DFT-PBE run on Hf2Ti2C3N (space group R-3m), +1.5% [0001] uniaxial strain finished: unit-cell edge length a = 3.169 Å, cell parameter along the c axis = 31.25 Å, ρ = 9.215 g/cm³, mean NN distance = 2.228 Å, minimum first-shell distance around Hf = 2.230 Å, maximum first-shell bond length around hafnium = 2.314 Å
DFT-PBEsol run on TiNbGe2Si2 (space group F222), -1% [010] uniaxial strain finished: unit-cell edge length a = 4.892 Å, b-axis length = 8.345 Å, cell parameter along the c axis = 8.679 Å, ρ = 6.416 g/cm³, mean NN distance = 2.573 Å, minimum first-shell distance around Ge = 2.560 Å